DFT results

LiPb2O6I (space group Fm-3m), -1.5% biaxial strain in the (111) plane by HSE06@PBE => calculated smallest direct gap 4.037 eV
CdZnS2 (space group P3m1) by HSE06@PBE => calculated smallest direct gap 2.379 eV
RuZrN2 (space group R-3m, #166), ε_[11-20] = -1.5%, uniaxial by HSE06@PBE => calculated smallest direct gap 1.859 eV
Sn5MgO6 (space group Pm, #6), P = 7.5 GPa by HSE06@PBE => calculated smallest direct gap 1.395 eV
InB2P3 (space group R3), +2% biaxial strain in the (11-20) plane by HSE06@PBE => calculated smallest direct gap 1.079 eV
ZnGaInO4 (space group R3m, #160), (0001) in-plane biaxial strain of +1.5% by DFT-PBE => calculated smallest direct gap 1.101 eV [measured: unstrained ZnGaInO4 (R-3m): band gap 3.5 eV (single crystal)]
low kalsilite (AlKSiO4) by HSE06@PBE => calculated smallest direct gap 6.413 eV
ordered AlP0.5As0.5 (space group R3m, #160), (11-20) in-plane biaxial strain of -2.4% by GW (G0W0@PBE) => calculated smallest direct gap 2.749 eV
BiSb5Se9, 2D slab, uniaxial strain εyy = +1.6%, y in-plane and ⊥ shortest lattice vector by HSE06@PBE => calculated smallest direct gap 1.245 eV
SnCdO2 (space group P21/m, #11) by DFT (LDA) => calculated smallest direct gap 1.077 eV
Hf2ZnMgO6 (space group Pmc21, #26) by DFT (LDA) => calculated smallest direct gap 3.523 eV
kochkarite (Bi4PbTe7) (space group P-3m1, #164), under uniaxial strain of +2.4% in the [11-20] direction, other dimensions fixed by PBE+D3(BJ) => calculated smallest direct gap 0.284 eV [measured: unstrained Bi4PbTe7 (P-3m1): band gap 0.2 eV]
SnPb4S3Te2 (space group I4mm, #107), under uniaxial strain of +2% in the [110] direction, other dimensions fixed by DFT (LDA) (remark: doubtful: the gap is so narrow that the bands may be crossed or inverted) => calculated smallest direct gap 0.158 eV
cubic GaAs, (001) in-plane biaxial strain of -1.5% by PBEsol0 => calculated smallest direct gap 1.808 eV [measured: unstrained GaAs (F-43m): band gap 1.42 eV (300 K, bulk)]
Zn2CdMgO4 (space group Cm, #8) by PBEsol+D3(BJ) => calculated smallest direct gap 0.724 eV
ordered Ge1.5Si1.5N4 (space group Cc, #9), (100) in-plane biaxial strain of -1.5%, no out-of-plane cell relaxation by HSE06@PBE => calculated smallest direct gap 5.239 eV